Calculated properties

According to GGA-PBE, Al3Ni6Ce (space group #191) has a calculated density of 6.77 g/cm^3, a ΔE vs. competing phases of 139 meV per atom, a cohesive energy of 4.74 eV atom⁻¹ and a total density of states (TDOS) at E_F of 0.79 per eV per atom. According to GGA-PBE, AgMnF4 (space group P21/c) has a calculated density of 4.46 g/cm^3, a ΔE vs. competing phases of -1 meV per atom and a cohesive energy of 3.82 eV atom⁻¹. As measured, Li2Sb (Mg2Ga type, P-62c) has a density of 3.79 g/cm³ (directly measured density). According to GGA-PBE, Li2Sb (space group #189) has a calculated density of 3.81 g/cm^3, a ΔE vs. competing phases of -13 meV per atom, a cohesive energy of 2.55 eV atom⁻¹ and a total density of states (TDOS) at E_F of 0.28 per eV per atom. According to r²SCAN, Ag2BaF8 (space group #97) has a calculated density of 4.32 g/cm^3, a ΔE vs. competing phases of 18 meV per atom and a cohesive energy of 3.39 eV atom⁻¹. According to GGA-PBE, Ir3TmB2 (space group #191) has a calculated density of 15.83 g/cm^3, a ΔE vs. competing phases of -39 meV per atom and a total density of states (TDOS) at E_F of 0.33 per eV per atom. At the r²SCAN level, V3Rh (space group Pm-3n) shows a calculated density of 7.94 g/cm^3, a ΔE vs. competing phases of -89 meV per atom, a cohesive energy of 5.23 eV atom⁻¹ and a total density of states (TDOS) at E_F of 0.50 per eV per atom. At the r²SCAN+rVV10 level, Ca4PNCl2 (space group #166) shows a calculated density of 2.65 g/cm^3, a ΔE vs. competing phases of 86 meV per atom and a cohesive energy of 4.33 eV atom⁻¹. At the GGA-PBE level, MoCrCs3F9 (space group #160) shows a calculated density of 4.17 g/cm^3, a ΔE vs. competing phases of 35 meV per atom and a cohesive energy of 4.31 eV atom⁻¹. At the r²SCAN level, BiBO3 (space group P6322) shows a calculated density of 6.77 g/cm^3, a ΔE vs. competing phases of 29 meV per atom and a cohesive energy of 5.32 eV atom⁻¹. According to r²SCAN, Rh2NiHf3As3 (space group #156) has a calculated density of 10.60 g/cm^3, a cohesive energy of 5.72 eV atom⁻¹ and a total density of states (TDOS) at E_F of 0.35 per eV per atom. According to r²SCAN, CoO2 (space group #122) has a calculated density of 2.67 g/cm^3, a ΔE vs. competing phases of 247 meV per atom and a cohesive energy of 4.33 eV atom⁻¹. At the r²SCAN+rVV10 level, RbCuZrS3 (space group P21/m) shows a calculated density of 4.02 g/cm^3, a ΔE vs. competing phases of 21 meV per atom and a cohesive energy of 4.85 eV atom⁻¹. At the r²SCAN level, Co2Fe2Ti3Si (space group #115) shows a calculated density of 6.77 g/cm^3, a ΔE vs. competing phases of 98 meV per atom, a cohesive energy of 5.08 eV atom⁻¹ and a total density of states (TDOS) at E_F of 0.38 per eV per atom. At the r²SCAN level, Pt5Co4Nb (space group #47) shows a calculated density of 15.53 g/cm^3, a ΔE vs. competing phases of 56 meV per atom, a cohesive energy of 5.68 eV atom⁻¹ and a total density of states (TDOS) at E_F of 0.47 per eV per atom. Experiment gives PbO (phase not stated) a density of 9.53 g/cm³ (specific gravity; yellow lead oxide, sold as litharge) and a cohesive energy of 661.5 kJ/mol, or 3.428 eV per atom (298 K). At the GGA-PBE level, PbO (space group Cmcm) shows a calculated density of 8.57 g/cm^3, a ΔE vs. competing phases of 54 meV per atom and a cohesive energy of 4.08 eV atom⁻¹. According to GGA-PBEsol, CsC2N3 (space group #1) has a calculated density of 3.45 g/cm^3.